At the DFT-r2SCAN level, Eu2Au3Al4Si2 (Cmmm) shows a cell volume per atom of 19.9 A^3/atom.

According to r²SCAN+rVV10 shifted to the HSE06 gap, C16H16N2O3S (P-1) has a direct absorption onset at α = 1 μm⁻¹ of 3.32 eV, a calculated absorption edge offset above Eg of 0.00 eV, a direct absorption onset at α = 10 μm⁻¹ of 3.53 eV, a direct-transition absorption coefficient α(589 nm) of 0.00 per μm and a η_max of an ideal 0.5 μm thick solar cell (direct transitions only) of 2.1 %.